Computed values

- monoclinic Zn₃RhSr (#12): r²SCAN average QTAIM atomic volume of Sr 20.7 Å3, average QTAIM atomic volume of Rh 23.3 Å3, average QTAIM atomic volume of Zn 19.5 Å3